formula, symmetry, lab value, method, E_form [eV atom⁻¹]
Sc(O2)(PO4), P21/c, -, r2SCAN meta-GGA, -2.3
Mg4RhPtIn2, "P-6m2, #187", -, r2SCAN meta-GGA, -0.5
Hf3Ru4Ga, "R-3m, #166", -, r2SCAN meta-GGA, -0.8
Fr3WH7, "Fmm2, #42", -, r2SCAN meta-GGA, -0.1
Y5Ir2Zn, I4/mcm, -, r2SCAN meta-GGA, -0.6
Sr2Pd2In, Immm, -, r2SCAN meta-GGA, -0.7
PrAgPb, "P63mc, #186", -, r2SCAN meta-GGA, -0.6
Cu6CrO8, "Pm-3, #200", -, r2SCAN+U, -0.9
CaTi4S8, "R-3m, #166", -, r2SCAN meta-GGA, -1.7
BaFeSi, "Cmcm, #63", -, r2SCAN+rVV10, -0.2
Na2H2P2O7·6H2O, "C2/c, #15", Na2H2P2O7(H2O)6 (phase not stated): formation enthalpy = -1085.5 kcal/mol (298 K), r2SCAN+rVV10, -1.5
NaPuGe2Br8, "P-1, #2", -, r2SCAN+U, -1.2
KZr2Se6, "Immm, #71", -, r2SCAN+rVV10, -1.4
TlV5S8, "Cm, #8", -, r2SCAN meta-GGA, -1.2
K2CN2, "C2/m, #12", -, r2SCAN meta-GGA, -0.6
TlIn2TiBr6, "P-1, #2", -, r2SCAN+U+rVV10, -1.0